crystal  case  method  remark  vertical displacement from the sheet midplane, upward positive [angstrom]
one Nb atom on free-standing monolayer 1T-HfS2 with one S vacancy in the upper face  where it lands from above  r2SCAN+rVV10  this method missed its lab check  2.17